DFT results

PET-OMat-S (machine-learned potential) predicts that Ag2CuSbS4 [I-42m] has a Hill-averaged shear modulus GH of 17.41 GPa, a polycrystalline Young's modulus (Hill) of 47.33 GPa, a C11 of 66.82 GPa, a C12 of 46.35 GPa, a C13 of 50.85 GPa and a C33 of 77.61 GPa.